| crystal | case | functional | remark | result |
|---|---|---|---|---|
| amorphous InGaZnO4 (cooled at 3 K/ps) | In atom (bonded to 5 O and 1 H; to 6 O without the defect; 1.96 Å from the defect) at an O vacancy holding two H (charge +2; as one H on metal and a hydroxyl; the missing O was bonded to 2 In and 1 Zn; nearest metals In at 2.1 Å, Zn at 2.1 Å, In at 2.2 Å, Ga at 2.9 Å and Zn at 3.4 Å) | HSE06 on r2SCAN geometries | such values missed their lab check, which had only other elements; a learned potential made the glass; the sign means little, as η is near 1 | ¹¹⁵In C_Q 183 MHz |
| gaseous Al(EtCp)Cl2 | - | PBE0-D3(BJ) | - | shortest bond length from the central Al to a ligand C atom 2.192 angstrom; longest Al-C bond length from the central atom to a ligand 2.234 angstrom; d(Al-Cl), central atom to ligand 2.12 angstrom; IAO partial charge of the central Al atom 1.09 e; Bader atomic charge at the Al centre 2.42 e |